First-principles data

[r2SCAN on HSE06 geometries] α-Al2O3 in R-3c, No. 167, point defect Cu_Al, charge -1, spin 1/2, about C1 symmetry, nucleus: O with 3 Al at 1.81 to 1.91 Å and 1 Cu at 1.98 Å, 1.98 Å from the atom with the most spin, mean of 2 alike (remark: in a test radical the isotropic part was over 25% off the all-electron value): isotropic ¹⁷O hyperfine coupling a = -12.6 MHz, axial ¹⁷O hyperfine coupling b (A∥ = a + 2b) = -5.56 MHz